Calculated properties

formula  symmetry  case  functional  remark  result
ZnAl2O4 spinel  Fd-3m  Pd substituting for Al, 1 in 8  r2SCAN  -  total spin moment m$_s$ of the cell 1 μB; max. atomic spin moment m$_s$ 0.577 μB
CdTe$_6$Zn$_5$  P3m1  antimony dopant on a zinc site (Sb$_{Zn}$) (site 4 of 5), site fraction 1/15  r2SCAN  -  max. atomic spin moment m$_s$ 0.357 μB
WMoGeSi3  Cmcm  (010) surface, 11.9 Å film  GAM  doubtful: it includes the strain energy of another functional's geometry  γ$_{surf}$ 2.98 J/m^2
LaMg$_2$  P6$_3$/mmc  cadmium dopant on a magnesium site (Cd$_{Mg}$) (site 1 of 2), site fraction 1/24  r2SCAN  -  lattice parameter a 6.224 Å; c-axis lattice parameter 10.09 Å; mean distance between the dopant and its 6 nearest neighbours 3.084 Å; change in average atomic volume -0.623 %